DFT results

MgLaSn [P6_3/mmc], point defect In_Mg, on 1 of 12 sublattice sites
functional: DFT-PBEsol
substitution energy: 0.0 eV

FeAl2 [P4/mmm], point defect Ru_Fe, on 1 of 8 sublattice sites
functional: DFT (LDA)
density of states within about 0.4 eV of the Fermi level: 0.604 states/eV per atom
spin polarisation near the Fermi level: -29.22 %
net spin moment of the cell: 4.396 μB
largest spin moment on one atom: 1.041 μB

UNi2In [Fm-3m]
functional: DFT-PBEsol
volume: 16 Å³/atom

In3AsSb2 [P-4m2], point defect Sn_In (site 3 of 4), on 1 of 12 sublattice sites
functional: DFT-HSE06
remark: doubtful: it includes the strain energy of another functional's geometry
substitution energy: 1.0 eV

HfTaSnSe6 [Cm], sheet, 2 layers
functional: HSE06+D3(BJ)
remark: doubtful
work function: 5.4 eV

LaW17C18 [R3m]
functional: optB86b-vdW
density of states within about 0.4 eV of the Fermi level: 0.293 states/eV per atom

Hf2MnCo3 [P6_3/mmc], point defect Zr_Hf, on 1 of 12 sublattice sites
functional: SOGGA
remark: not the ground state; doubtful: it includes the strain energy of another functional's geometry
substitution energy: 0.2 eV

alpha-WP2, point defect Sn_W, on 1 of 12 sublattice sites
functional: optB88-vdW
remark: doubtful: it includes the strain energy of another functional's geometry
substitution energy: 4.0 eV

NaBa4B3N6 [Im-3m], point defect O_N, on 1 of 12 sublattice sites
functional: DFT-HSE06
remark: doubtful: it includes the strain energy of another functional's geometry
substitution energy: -1.2 eV

Pu4S3OF4 [I-42m]
functional: DFT-HSE06
remark: doubtful: the result may have an error that comes from the set-up or the analysis
largest spin moment on one atom: 4.472 μB

TiRuPtAl [P4mm]
functional: DFT-HSE06
density of states within about 0.4 eV of the Fermi level: 0.307 states/eV per atom

Li8Pb3 [C2/m], point defect Cd_Pb (14-fold site), on 1 of 9 sublattice sites
functional: OFR2
density of states within about 0.4 eV of the Fermi level: 0.264 states/eV per atom

RhCoZnAl [F-43m], (110) surface, 6.2 Å film
functional: HSE12s
net moment: 0.4 μB/atom

C15 NbCr2 [Fd-3m], point defect Cu_Nb, on 1 of 8 sublattice sites
functional: DFT-PBEsol
density of states within about 0.4 eV of the Fermi level: 0.923 states/eV per atom

Hf3PdNiSi3 [Amm2], neutral point defect V_Hf (next to 6 Hf, 4 Ni and 5 Si), supercell size: 48 atoms, reference: pure elements
functional: TM
remark: doubtful: it includes the strain energy of another functional's geometry
defect formation energy: 4.4 eV

MnS6F2 [C2/m]
functional: DFT (LDA)
remark: not the ground state
volume: 17 Å³/atom

(010)-oriented Na2PtS2 surface [Immm], slab thickness = 16.5 Å
functional: r2SCAN+D3(BJ)-ATM
electron affinity: 4.8 eV

beta-LiFePO4, point defect Cu_Fe, on 1 of 4 sublattice sites
functional: DFT-HSE06
computed widest gap near the Fermi level: 2.128 eV
computed gap between filled and empty levels: 1.179 eV
net spin moment of the cell: 13 μB
largest spin moment on one atom: 3.581 μB

Na4UO5 [I4/m], vanadium on the U site, on 1 of 4 sublattice sites
functional: DD-RSH-CAM
remark: doubtful
computed widest gap near the Fermi level: 2.876 eV

NbAg2 [P6/mmm]
functional: DFT-r2SCAN
lattice constant a: 4.689 Å
lattice constant c: 2.700 Å
density: 9.972 g/cm³
mean distance to the nearest neighbour: 2.700 Å
mean distance from Nb to its 14 nearest neighbours: 2.978 Å

BeNi2Si [P4/mmm], neutral point defect Ni_Si, 32-atom host supercell
functional: DFT-HSE06
density of states within about 0.4 eV of the Fermi level: 0.335 states/eV per atom

TiNbAu [P4/nmm], neutral point defect Nb_Ti, 24-atom host supercell
functional: DFT-PBEsol
density of states within about 0.4 eV of the Fermi level: 0.868 states/eV per atom

Zr3Cr8Al [P3m1], neutral point defect V_Cr (site 2 of 4), supercell size: 36 atoms, reference: pure elements
functional: DFT-HSE06
remark: doubtful: it includes the strain energy of another functional's geometry
defect formation energy: 0.7 eV

Ru2NiCu [P2/m], neutral point defect V_Cu, supercell size: 32 atoms, reference: pure elements
functional: r2SCAN+rVV10
defect formation energy: 1.7 eV